## W2Ta5 [I4/mmm]
PET-OMat-S (machine-learned potential) results
bulk modulus: 210 GPa

## GaScHf6N [P3m1]
PET-OMat-S (machine-learned potential) results
bulk modulus: 109 GPa

## Cd2AsN3 [Cmc21]
MACE-MPA-0 (machine-learned potential) results
bulk modulus: 105 GPa

## OsBa2N2 [I4/mmm]
r2SCAN meta-GGA results
bulk modulus: 64 GPa